Calculated properties

With transition-state theory on r2SCAN+rVV10, we obtain for tricarbonyl(trimethylenemethane)ruthenium adsorbed on a full inhibitor layer of butanethiol (bound by BuSH + OH* → C4H9S* + H2O; 3.8 per nm²), less one molecule per cell, on Ru(0001) surface covered by disordered RuO2 with 3.8 OH/nm² (Ru native-oxide model) (1.57 nm² supercell, gas pressure 10 Pa) (remark: not checked against measurements; its electronic state is in doubt; one patch of a glass that a learned potential made; the reference layer relaxed to a lower form; with estimated vibrations) a log10 of the equilibrium site occupancy (fraction of sites) by the intact molecule at 250 °C, neglecting reactions of -8.8.
Calculations on tetrakis(dimethylamido)hafnium adsorbed on a full inhibitor layer of butylphosphonic acid (bound by BuPO3H2 + OH* → PC4H10O3* + H2O; 3.4 per nm²) on amorphous SiO2 with 4.1 OH per nm² (1.45 nm² cell, gas at 10 Pa) with transition-state theory on rev-vdW-DF2//r2SCAN+rVV10 (remark: not checked against measurements; one patch of a glass that a learned potential made; the slab has a lower form; with estimated vibrations) yield a log10 of the equilibrium site occupancy (fraction of sites) by the intact molecule at 250 °C, neglecting reactions of -10.3.
With transition-state theory on r2SCAN+rVV10, we obtain for HfCl4 adsorbed on a full inhibitor layer of trichloro(propyl)silane (bound by Si(nPr)Cl3 + H* → SiC3H7Cl2* + HCl; 2.6 per nm²) on amorphous Si3N4 with 4.3 NH2 and 4.3 NH per nm² (1.16 nm² cell, gas at 10 Pa) (remark: not checked against measurements; one patch of a glass that a learned potential made; the slab has a lower form; with estimated vibrations) a log10 of the equilibrium site occupancy (fraction of sites) by the intact molecule at 250 °C, neglecting reactions of -8.4.
With transition-state theory on r2SCAN+rVV10, we obtain for HfCl4 adsorbed on H/Co(0001) (θ = 1 ML, fcc hollows) (0.84 nm² supercell, gas pressure 10 Pa) (remark: not checked against measurements; another reaction may be faster) a log10 of the equilibrium site occupancy (fraction of sites) by the intact molecule at 250 °C, neglecting reactions of -8.4.
Calculations on (cyclopentadienyl)tris(dimethylamido)hafnium adsorbed on a full inhibitor layer of aniline (bound by aniline + OH* → C6H6N* + H2O; 4.2 per nm²), less one molecule per cell, on non-crystalline HfO2 with 6.7 surface OH groups per square nanometer (1.19 nm² supercell, gas pressure 10 Pa) with transition-state theory on optB88-vdW//r2SCAN+rVV10 (remark: not checked against measurements; one patch of a glass that a learned potential made; with estimated vibrations) yield a log10 of the equilibrium site occupancy (fraction of sites) by the intact molecule at 250 °C, neglecting reactions of -5.8.
With transition-state theory on HSE06-D3(BJ)//r2SCAN+rVV10, we obtain for dimethylbis(methylcyclopentadienyl)hafnium adsorbed on non-crystalline TiO2 with 4.1 surface OH groups per square nanometer (1.46 nm² supercell, gas pressure 10 Pa) (remark: not checked against measurements; one patch of a glass that a learned potential made) a log10 of the equilibrium site occupancy (fraction of sites) by the intact molecule at 250 °C, neglecting reactions of -0.7.
With transition-state theory on r2SCAN+rVV10, we obtain for MoO2Cl2 adsorbed on a full inhibitor layer of hexanethiol (bound by HexSH + OH* → C6H13S* + H2O; 4.5 per nm²), less one molecule per cell, on non-crystalline Al2O3 with 7.2 surface OH groups per square nanometer (1.11 nm² supercell, gas pressure 10 Pa) (remark: not checked against measurements; one patch of a glass that a learned potential made; the slab has a lower form; with estimated vibrations) a log10 of the equilibrium site occupancy (fraction of sites) by the intact molecule at 400 °C, neglecting reactions of -9.2.
With transition-state theory on optB88-vdW//r2SCAN+rVV10, we obtain for HfCl4 adsorbed on a full inhibitor layer of benzotriazole (bound by benzotriazole → C6H5N3*; 1.9 per nm²) on clean Ru(0001) (1.57 nm² supercell, gas pressure 10 Pa) (remark: not checked against measurements; with estimated vibrations) a log10 of the equilibrium site occupancy (fraction of sites) by the intact molecule at 250 °C, neglecting reactions of 0.0.
With transition-state theory on optB88-vdW//r2SCAN+rVV10, we obtain for NH3 adsorbed on a full inhibitor layer of acetic acid (bound by AcOH → C2H3O2* + ½ H2; 7.4 per nm²) on bare W(110) (1.48 nm² cell, gas at 10 Pa) (remark: r2SCAN+rVV10 missed its lab check on layers' densities and losses) a log10 of the equilibrium site occupancy (fraction of sites) by the intact molecule at 250 °C, neglecting reactions of -7.8.
With transition-state theory on rev-vdW-DF2//r2SCAN+rVV10, we obtain for acetic acid adsorbed on non-crystalline Ta2O5 with 4.7 surface OH groups per square nanometer (1.27 nm² supercell, gas pressure 10 Pa) (remark: not checked against measurements; one patch of a glass that a learned potential made; the slab has a lower form) a log10 of the equilibrium site occupancy (fraction of sites) by the intact molecule at 250 °C, neglecting reactions of -0.6.
With transition-state theory on HSE06-D3(BJ)//r2SCAN+rVV10, we obtain for tricarbonyl(trimethylenemethane)ruthenium adsorbed on a full inhibitor layer of ethanol (bound by EtOH + OH* → C2H5O* + H2O; 5.6 per nm²), less one molecule per cell, on Cu2O(100) with 5.6 bridging OH/nm² (model of native copper oxide) (1.43 nm² supercell, gas pressure 10 Pa) (remark: not checked against measurements; with estimated vibrations) a log10 of the equilibrium site occupancy (fraction of sites) by the intact molecule at 250 °C, neglecting reactions of -7.9.
With transition-state theory on optB88-vdW//r2SCAN+rVV10, we obtain for MoO2Cl2 adsorbed on a full inhibitor layer of ethanol (bound by EtOH → C2H5O* + ½ H2; 4.7 per nm²) on clean Cu(111) (1.48 nm² supercell, gas pressure 10 Pa) (remark: not checked against measurements; the inhibitors move aside, over an unknown barrier; with estimated vibrations) a log10 of the equilibrium site occupancy (fraction of sites) by the intact molecule at 400 °C, neglecting reactions of -2.0.
Calculations on pyridine adsorbed on wurtzite CoO(0001) with 5.7 bridging OH per nm² (a model of cobalt's native oxide) (1.40 nm² cell, gas at 10 Pa) with transition-state theory on rev-vdW-DF2//r2SCAN+rVV10 (remark: not checked against measurements; includes a rearrangement of the surface; this method nearly closes the oxide's gap) yield a log10 of the equilibrium site occupancy (fraction of sites) by the intact molecule at 250 °C, neglecting reactions of -3.2.
With transition-state theory on r2SCAN+rVV10, we obtain for HfCl4 adsorbed on TiN(111) slab with F adatoms filling all the positions that would continue the N sublattice (0.93 nm² supercell, gas pressure 10 Pa) (remark: not checked against measurements) a log10 of the equilibrium site occupancy (fraction of sites) by the intact molecule at 250 °C, neglecting reactions of -8.9.
Calculations on bis(dimethylamino)dimethylsilane adsorbed on bare C54-TiSi2(001) slab (1.57 nm² supercell, gas pressure 10 Pa) with transition-state theory on optB88-vdW//r2SCAN+rVV10 (remark: not checked against measurements; the slab has a lower form) yield a log10 of the equilibrium site occupancy (fraction of sites) by the intact molecule at 250 °C, neglecting reactions of -3.5.
Calculations on (tert-butyl)phosphine adsorbed on Cl-terminated Si(100)-(2×1), one Cl per surface dimer atom (1.18 nm² supercell, gas pressure 10 Pa) with transition-state theory on ωB97M-V//r2SCAN+rVV10 (remark: not checked against measurements) yield a log10 of the equilibrium site occupancy (fraction of sites) by the intact molecule at 250 °C, neglecting reactions of -9.4.
With transition-state theory on r2SCAN+rVV10, we obtain for HfCl4 adsorbed on a full inhibitor layer of ethanol (bound by EtOH → C2H5O* + ½ H2; 5.9 per nm²) on bare Mo(110) (1.54 nm² cell, gas at 10 Pa) (remark: not checked against measurements; with estimated vibrations) a log10 of the equilibrium site occupancy (fraction of sites) by the intact molecule at 250 °C, neglecting reactions of -9.5.
Calculations on aniline adsorbed on amorphous InGaZnO4 with 6.9 OH per nm² (1.16 nm² cell, gas at 10 Pa) with transition-state theory on r2SCAN+rVV10 (remark: not checked against measurements; one patch of a glass that a learned potential made; the slab has a lower form) yield a log10 of the equilibrium site occupancy (fraction of sites) by the intact molecule at 250 °C, neglecting reactions of -3.0.